{"formula": "Ga1 N1", "case": "As at the Ga position (AsGa), total magnetic moment 1 μB for q = +1 and 0 μB for q = 0", "xc": "DD-r2SCAN", "remark": "one charge is never the lowest (negative U); such barriers missed their lab check, and real ones can be far lower", "classical activation energy for electron capture at charge +1, from the CC diagram [eV]": 0.00, "electron capture barrier from Marcus theory (initial charge state +1) [eV]": 0.01, "ΔEb for h⁺ capture (Marcus), initial charge state 0 [eV]": 0.47}
{"formula": "RuAl(110) (clean surface)", "case": "P atom (in HP; bonded to H, and to 2 Ru of the surface) of reacted PH3 (split into HP (on Ru) and 2 × H (on Ru)), adsorption density 1.00 nm⁻²", "xc": "RPBE ΔSCF on r2SCAN+rVV10 geometries", "remark": "not checked against measurements; other products may be lower", "P 2p3/2 binding energy shift relative to P bonded to 3 H in gas-phase PH3, with the work function of the adsorbate-free surface added [eV]": -3.36}